{"formula": "InAlN2", "sg": "P3m1", "case": "neutral In vacancy, 36-atom cell, from the pure elements", "xc": "PBEsol", "defect formation enthalpy ΔH_f [eV]": 6.46}
{"formula": "KYF₄ (112̄0)", "sg": "R3̄m", "case": "10.1 Å slab", "xc": "SevenNet-l3i5 (machine-learned potential)", "γ_surf [J m-2]": 0.42}